crystal	symmetry	system	theory	largest persistent d-electron local moment in the paramagnet [μB]	maximum short-time (τ = 0) d-shell moment [μB]
MnNi2Zn	P4/mmm	-	PBEsol+DMFT	3.566	3.699
hexagonal vanadium(IV) selenide	P6̄m2	substitutional arsenic impurity at the selenium site (As_Se) (site 1 of 4), 1 in 24	PBEsol+DMFT	0.703	1.942
(010)-oriented double perovskite La₂ZnRhO₆ surface	-	11.3 Å film	PBEsol+DMFT	0.783	1.403
Ag2PdCoF6	P-1	(110) surface, 9.6 Å film	PBEsol+DMFT	2.874	2.895